{"compound": "ordered Sb2Se1.5Te1.5", "space_group": "R-3m", "method": "r2SCAN+D3(BJ)", "volume [Å³ per atom]": 29.7}